Simulation summary

Lead substituting for sulfur (Pb_S) in beta-copper thiocyanate (P6_3mc, no. 186) was studied in the study of a defect (r2SCAN, against HSE06's band edges), where its defect formation energy at mid-gap under the most favorable growth conditions equals 3.28 eV.

Within r2SCAN, a dilute Pd solute in HfTa5Mo6 (Immm) is found to have a solution enthalpy ΔH_sol of palladium of -1.22 eV, a ΔH_sol(Pd) at saturation of 0.37 eV and a Pd impurity relaxation volume Ω_rel of -0.5 Å³.

tetragonal Y5InSe4 (I4/m, no. 87) was studied in r2SCAN+rVV10, where its total magnetic moment per atom equals 0.00 Bohr magnetons per atom.

Within r2SCANh, tetragonal VBe15Si16As32 (I-4, no. 82) (remark: the magnetic order is undecided) is found to have a total magnetic moment per atom of 0.05 Bohr magnetons per atom.

Within HSE06, Sr4Sn3O10 (I4/mmm) is found to have a calculated electronic band gap of 3.61 eV.

monoclinic KPbF5 (C2/c, no. 15) was studied in r2SCAN, where its total magnetic moment per atom equals 0.00 Bohr magnetons per atom.

The (001) surface of Ca2GeN2 (P42/mbc) was studied in r2SCAN, where its VBM depth below vacuum equals 3.26 eV.

Within r2SCAN, a neutral nickel vacancy defect (Vac_Ni) in monoclinic PbNiF4 (P2_1/c, no. 14) (μ_Ni at the Ni-rich limit) is found to have a defect formation enthalpy ΔH_f of 3.78 eV.

orthorhombic La2ZrO5 (Pnma, no. 62) was studied in r2SCAN, where its elongation ratio of the Wulff shape equals 1.04, its equilibrium crystal shape (ECS) flatness equals 1.11, its percentage area of the main crystallographic form in the equilibrium habit equals 46 %, its area-averaged γ of the equilibrium crystal shape (ECS) equals 0.95 J m-2, its 5 nm particle formation energy equals -3.618 eV atom⁻¹ and its sphericity of the equilibrium crystal shape equals 0.886.

cubic MgZrRu2H6 (Fm-3m, no. 225) was studied in r2SCAN, where its incompressibility equals 159 GPa.

Within r2SCAN, SrPd3P2 (C2/m) is found to have a G of 46 GPa and a Young modulus of 123 GPa.

A neutral copper vacancy defect (Vac_Cu) in tetragonal CuHg2AlSe4 (I-4, no. 82) was studied in r2SCAN, where its M_tot(with vacancy) − M_tot(pristine) equals 0.00 μB.

Within r2SCAN, the (110) facet of tetragonal niobium-germanium (P4_2/n, no. 86) is found to have a specific surface energy of 1.89 J m-2.

Hf2TiC2 (C2/m) was studied in r2SCAN+rVV10, where its V/N equals 13.9 Å³ per atom.

Ta3Al (Pm-3n) was studied in r2SCAN, where its incompressibility equals 186 GPa.

monoclinic Ag2GeTeS2 (Cc, no. 9) was studied in r2SCAN, where its self-trapping energy for holes equals 0.08 eV and its depth of the hole polaron level equals 0.36 eV.

Within r2SCAN+rVV10, the (01-2) facet of triclinic Cd3Bi4Sb2 (P-1, no. 2) is found to have a workfunction of 4.17 eV.

Within HSE06, orthorhombic BaCd2O3 (Pmmn, no. 59) is found to have a calculated smallest valence-to-conduction band separation at the same k-point of 2.46 eV and a calculated energy gap including spin-orbit interaction of 1.72 eV.

Within HSE06, orthorhombic Ag7CuCr8Hf8S32 (Fmm2, no. 42) is found to have an E_form of -1.19 eV atom⁻¹.

The (001) facet of monoclinic SiC6P2H18Cl4 (P2_1/c, no. 14) was studied in r2SCAN+rVV10, where its specific surface energy equals 0.12 J m-2.

orthorhombic BaNd2NiO5 (Immm, no. 71) was studied in r2SCAN+U, where its E_form equals -3.00 eV atom⁻¹.

orthorhombic CeOs2RhB2 (Cmmm, no. 65) was studied in r2SCAN (remark: the magnetic order is undecided), where its total magnetic moment per atom equals 0.07 Bohr magnetons per atom.

HfMnPt6 (P4/mmm) was studied in r2SCAN, where its largest atom-resolved magnetic moment equals 4.19 μB, its μ_0M equals 0.46 T, its spin polarization ratio at the Fermi energy (absolute value) equals 4 % and its energy of the lowest non-ferromagnetic order relative to the ferromagnetic state equals 11 meV per magnetic atom.

Within a fit to the RPA's screening (on r2SCAN's bands), monoclinic InGa2As3 (Cc, no. 9) is found to have a screening parameter μ of 1.18 Å⁻¹.